crystal	case	method	remark	result
thermal atomic layer deposition of rhodium on Rh(211) from (1,3-butadiene)(cyclopentadienyl)rhodium with HCOOH as the co-reactant	doses: 10 Pa for 2 s then 100 Pa for 10 s, with 5 s purges	a mean-field microkinetic model on rev-vdW-DF2 (worse than guessing on published processes)	this model missed its lab check; every site acts as a step edge in the model; the precursor already loosens a ligand as it lands; the model has no sink for the precursor's carbon, so any that stays limits growth; no sign that the precursor is stable; rests on which adsorbates are assumed to crowd each other; the precursor may go on decomposing, so the real window may end far lower; the film may be impure	highest temperature of the ALD window (scanned from 50 to 400 °C) 400 °C
MeSO3H adsorbed on Si(100)-(2×1), with one Cl on each dimer atom	coverage 0.85 per nm², intact	rev-vdW-DF2//r2SCAN+rVV10	not checked against measurements	adsorption energy (negative if bound) -0.26 eV
F⁻ production by DEA to gas-phase SiF2(OH) with SiF(OH) as the neutral fragment	-	B2GP-PLYP-D3(BJ)//ωB97X-D3(BJ)	not checked against measurements	thermochemical threshold energy at 0 K 1.17 eV
O vacancy filled by one H in amorphous In-Ga-Zn oxide, In:Ga:Zn atomic ratio 5:1:3	average over sites	hybrid DFT (HSE06)	a learned potential made the glass; not checked against measurements	reaction energy per H of filling the vacancy from H2 gas (negative if favourable) (charge 0 when empty and +1 when filled, Fermi level at the conduction band minimum) -0.58 eV; reaction energy per H of filling the vacancy from H2 gas (negative if favourable) (charge +2 when empty and +1 when filled, Fermi level at the conduction band minimum) -0.13 eV
Si dangling bond (backed by two O and one Ge) near the interface of SiO2 on Ge(001)	1.1 Å into the a-SiO2 from interface 2	HISS	one site in one model; one charge is only metastable; a nearby site is lower; a lower state of another sort isn't counted; the same calculation in HSE06 missed its lab check	transition level above valence band of Ge (+1/0) 1.34 eV; transition level above valence band of Ge (0/-1) 1.31 eV
germanium-doped R3m InGaZnO4 with a dopant concentration of 1.4×10²¹ cm⁻³ (11.1% of the gallium sites)	Ga and Zn ordered into separate layers, periodic impurities in the neutral charge state, lattice vectors from r2SCAN before doping, SOC off	DFT (r2SCAN)	not checked against measurements	Fermi level above the conduction band edge (undoped host with as many electrons in rigid bands) 1.338 eV; density of states at the Fermi level (undoped host with as many electrons in rigid bands) 2.1e+21 per eV per cm³
SiO2-on-silicon system with (001) substrate orientation	O atom (bonded to 2 Si at 1.61 to 1.64 Å with an angle of 152°; 2.1 Å from the defect's centre; 0.9 Å into the amorphous SiO2 from the interface) at an O vacancy (charge 0; 0.3 Å into the Si from the interface) in a stack	hybrid DFT (HSE06)	one small model of the interface	intrinsic-atomic-orbital (IAO) charge of O (ground state) -0.91 e
the fourth transition state in the aqueous cleavage of the Si-O bond of SiF3-OSiH3 (a cluster model of SiO2) by HO2⁻ (keeping its O-O bond)	3 further explicit waters, etchant at 1 mol/L, associative path; at this point: 3 H transfers	ωB97M-V/SMD//B3LYP-D4	-	Si-O Wiberg bond order (bond to the leaving group) 0.49; intrinsic atomic orbital charge on the central Si 1.91 e; intrinsic atomic orbital charge on the leaving O -0.99 e
H3PO4-assisted Si(NH2)F2-NH2 + H2O reaction (aqueous Si–N cleavage, silicon nitride cluster model)	3 added explicit waters, c(etchant) = 1 mol/L, along the associative path	ωB97M-V/C-PCM//B3LYP-D4	this method missed its lab check; ωB97M-V's Si-N barriers are far below those from measured etch rates	Gibbs energy barrier at 25 °C (largest rise from the reactants or any minimum reached first) 65.7 kJ/mol; log10 of the Eyring rate per bond in s⁻¹ (25 °C, 1 mol/L of etchant) 1.3
CH3C(CH)NC(CH3)(O)O* dissociation into CH3C(CH)N* and CH3C(O)O* on Cu(111)	-	r2SCAN+rVV10//rev-vdW-DF2	the same calculation in rev-vdW-DF2 missed its lab check	activation barrier from the adsorbed reactant 0.32 eV
free-standing (112) slab of tetragonal (P42/nmc) HfO2 with 8 cation layers	reference cell for hkl: 3.6 × 3.6 × 5.2 Å, adsorbate loading per face: 2 H2O per 36 Å²	r2SCAN+rVV10	this method missed its lab check; it may have no barrier to the lower form; only metastable	surface energy (mean of both faces, relative to the crystal and free H2O at 0 K) 0.39 J/m2; energy change from the bare film (per H2O taken up, negative if favorable) -1.922 eV
two-atom system of uncharged Kr and Os in free space	lowest electronic state found, interaction energy divided by the bare nuclear Coulomb repulsion	scalar-relativistic r2SCAN	not checked against measurements	screening function (0.8 Å apart) 0.0117; screening function (0.9 Å apart) 0.00818; screening function (1 Å apart) 0.00573
corundum-type Ga2O3	H atom occupying an O lattice site, q = +1	DFT (r2SCAN)	-	on-site force constant of H (softest direction) 2.6 eV/Å²; on-site force constant of H (intermediate direction) 3.5 eV/Å²; on-site force constant of H (stiffest direction) 5.1 eV/Å²
an isolated pair of neutral Ti and Se atoms	lowest electronic state found, relative to the separate atoms	scalar-relativistic LDA	not checked against measurements	interaction energy (0.6 Å apart) 707.0 eV; interaction energy (0.7 Å apart) 428.9 eV; interaction energy (0.8 Å apart) 271.4 eV; interaction energy (0.9 Å apart) 172.6 eV; interaction energy (1 Å apart) 109.3 eV; interaction energy (1.1 Å apart) 68.61 eV
a-InZnO (In:Zn = 1:3)	O atom (neighbours Zn at 1.97 Å (which has 4 O), Zn at 1.98 Å (4 O), In at 2.09 Å (5 O), Zn at 2.37 Å (4 O); 2.52 Å from the defect) at an O vacancy holding one H (charge +1; as H on metal; the missing O was bonded to 1 In and 3 Zn; nearest metals Zn at 1.9 Å, Zn at 2.0 Å, In at 2.3 Å, Zn at 2.4 Å and Zn at 3.1 Å)	LAK on r2SCAN geometries	such values missed their lab check; a learned potential made the glass	quadrupole coupling C_Q of ¹⁷O 3.72 MHz; field-gradient asymmetry η 0.66
a 6-atom Cu cluster on W(110)	unreacted with the surface	RPBE	the same calculation in r2SCAN+rVV10 missed its lab check	energy of the heaped or upright form less the flat-lying form 0.87 eV